DFT results

LDA gives the neutral N$_{\mathrm{i}}$ defect in LaAg$_5$ (F-43m) (24-atom host supercell, La-rich regime) (remark: doubtful: it includes the strain energy of another functional's geometry) a ΔE$_f$ of 0.3 eV. optB88-vdW predicts that the neutral v$_{\mathrm{Ba}}$ defect in α-BaCu$_2$S$_2$ (40-atom supercell, elemental reference states) (remark: doubtful: it includes the strain energy of another functional's geometry) has a ΔE$_f$ of 4.9 eV. PBEsol predicts that the neutral v$_{\mathrm{In}}$ defect (next to 1 As and 3 P) in In$_3$Ga$_3$P$_2$As$_4$ (P3m1) (48-atom supercell, elemental reference states) (remark: doubtful) has a ΔE$_f$ of 3.6 eV. PET-MAD-S 1.6 (machine-learned potential) gives a neutral Si interstitial in FeB-type HfSi (Pnma) (32-atom cell, Si-rich) a ΔE$_f$ of 4.2 eV. MACE-MPA-0 (machine-learned potential) gives the neutral C$_{\mathrm{i}}$ defect in Yb$_4$Bi$_3$ (I-43d) (28-atom host supercell, Yb-rich regime) a ΔE$_f$ of 3.1 eV. LDA gives a neutral Sr vacancy in SrTiPt2Al (I-4m2) (25-atom cell, from the pure elements) (remark: doubtful: it includes the strain energy of another functional's geometry) a ΔE$_f$ of 3.7 eV. PBEsol gives the neutral Pt$_{\mathrm{Hf}}$ defect (4-fold site) in Hf$_5$Pt$_3$ (I4/mcm) (32-atom host supercell, Hf-rich regime) a ΔE$_f$ of 1.7 eV. r2SCAN gives a neutral Al-on-As antisite in zinc-blende AlAs (F-43m) (32-atom cell, Al-rich) a ΔE$_f$ of 3.1 eV.